First-principles data

formula & system & theory & remark & net reaction energy per atom removed [eV] \\
\hline
bare bixbyite-type In₂O₃(111) & reaction In* + 3 HCl(g) + 2 CH3CN(g) → In vacancy holding 3 H + InCl3(CH3CN)2(g) at a top In atom (originally bonded to 5 O), 1.78 nm² cell & r2SCAN+rVV10 & not checked against measurements & -2.79 \\